B2Nb2S7O [Cm, No. 8]; GGA-PBEsol; mean distance from O to its nearest neighbour: 1.397 Å; mean distance from S to its nearest neighbour: 1.927 Å